Simulation summary

VNbP2 (space group #164) / r2SCAN-L / average volume per atom: 14.8 Å³/atom
NaAuS2 (space group #47) / GGA-PBEsol / average volume per atom: 22.4 Å³/atom
ZnZr3 (space group #187) / MS-PBEl / average volume per atom: 21.4 Å³/atom
ordered Si0.625Ge0.375 (space group #8) / DFT-LDA / average volume per atom: 20.3 Å³/atom
LaAlF6 (space group #225) / GGA-PBEsol / average volume per atom: 17.6 Å³/atom
ZrPdZn2 (space group Imm2) / GGA-PBEsol / average volume per atom: 15.7 Å³/atom
Sc2CuAgSn2S6 (space group #8), under uniaxial strain of +2% in the [100] direction / PET-OMAD-S (machine-learned potential) / average volume per atom: 20.6 Å³/atom
Mg2Si2PSbAs2 (space group C2) / HSE / average volume per atom: 24.1 Å³/atom